Calculated properties

| Crystal | Space group | System | Theory | Remark | Result |
|---|---|---|---|---|---|
| ordered GeSe0.75S0.25 | P-1 | Si_Ge, ordered alloy phase, 2i site with 1 S and 2 Se in the first coordination shell, ⟨d⟩ = 2.53 Å, atoms exchanged with pure-element reservoirs | HSE06 | not checked against measurements | formation energy with the Fermi level at midgap 0.41 eV; equilibrium charge state for a mid-gap Fermi level 0.00 e; formation energy E_f of the defect with charge 0 for a Fermi level at the top of the valence band 0.41 eV |
| ferroelectric lithium tantalate | - | Fe_i, using elemental reference phases for the atomic chemical potentials | rev-vdW-DF2 with HSE06 band edges | a lower state may be missing; the guest may have taken a host atom's site; not checked against measurements | formation energy with the Fermi level at midgap -0.05 eV; equilibrium charge state for a mid-gap Fermi level 3 e |
| ordered AlSb0.125As0.875 | F-43m | Ba_Al, ordered-alloy host, Wyckoff position 16e, coordinated by 4 As atoms (mean bond length 2.48 Å), elemental reservoirs | rev-vdW-DF2 with HSE06 band edges | not converged with the cell's size; not checked against measurements | formation energy with the Fermi level at midgap 1.44 eV; equilibrium charge state for a mid-gap Fermi level 0.00 e |
| ordered Ga0.75Al0.25P | P-43m | Cl_P, ordered alloy, chemical potentials referenced to the elemental phases | HSE06 | not checked against measurements | formation energy with the Fermi level at midgap 1.19 eV; equilibrium charge state for a mid-gap Fermi level 2 e; formation energy E_f of the defect with charge +2 for a Fermi level at the top of the valence band -1.10 eV; formation energy E_f of the defect with charge +1 for a Fermi level at the top of the valence band 0.51 eV; formation energy E_f of the defect with charge 0 for a Fermi level at the top of the valence band 2.17 eV |
| Mg3CdTe4 | P-43m | Ti on Mg's site, an ordered alloy, with the pure elements as reservoirs | rev-vdW-DF2 with HSE06 band edges | not checked against measurements | formation energy with the Fermi level at midgap 1.59 eV; equilibrium charge state for a mid-gap Fermi level 1 e |
| rhombohedral BaTiO3 | R3m | B on O's site, with the pure elements as reservoirs | HSE06 | an unsure finite-size correction; not checked against measurements | formation energy with the Fermi level at midgap 0.60 eV; equilibrium charge state for a mid-gap Fermi level 5 e; formation energy E_f of the defect with charge +5 for a Fermi level at the top of the valence band -9.80 eV |
| zinc-blende CdTe | F-43m | Y on Cd's site, with the pure elements as reservoirs | rev-vdW-DF2 with HSE06 band edges | not checked against measurements | formation energy with the Fermi level at midgap -1.59 eV; equilibrium charge state for a mid-gap Fermi level 1 e |
| B20 ruthenium monosilicide | - | Au_i, using elemental reference phases for the atomic chemical potentials | r2SCAN with HSE06 band edges | an unsure finite-size correction; a lower state may be missing; not checked against measurements | formation energy with the Fermi level at midgap 6.78 eV; equilibrium charge state for a mid-gap Fermi level 1 e |
| rhombohedral lanthanum aluminate | R-3c | Ag_Al, using elemental reference phases for the atomic chemical potentials | rev-vdW-DF2 with HSE06 band edges | not checked against measurements | formation energy with the Fermi level at midgap 10.17 eV; equilibrium charge state for a mid-gap Fermi level -1 e |
| ordered In0.5Al0.5P | P-4m2 | C_i, using elemental reference phases for the atomic chemical potentials | r2SCAN with HSE06 band edges | a lower state may be missing; not checked against measurements | formation energy with the Fermi level at midgap 4.26 eV; equilibrium charge state for a mid-gap Fermi level 0.00 e |
| WO3 | P21/c | interstitial Ru, with the pure elements as reservoirs | HSE06 | a lower state may be missing; a hybrid suits this metal reservoir poorly; not checked against measurements | formation energy with the Fermi level at midgap -1.84 eV; equilibrium charge state for a mid-gap Fermi level 4 e; formation energy E_f of the defect with charge +5 for a Fermi level at the top of the valence band -9.57 eV; formation energy E_f of the defect with charge +4 for a Fermi level at the top of the valence band -8.17 eV; formation energy E_f of the defect with charge +3 for a Fermi level at the top of the valence band -6.12 eV; formation energy E_f of the defect with charge +2 for a Fermi level at the top of the valence band -3.62 eV |
| rock-salt PbSe | Fm-3m | interstitial C, in the growth that favours it most, with chemical potentials relative to the elements of 0 eV for C | r2SCAN+rVV10 with HSE06 band edges | a lower state may be missing; not checked against measurements | formation energy with the Fermi level at midgap 4.77 eV |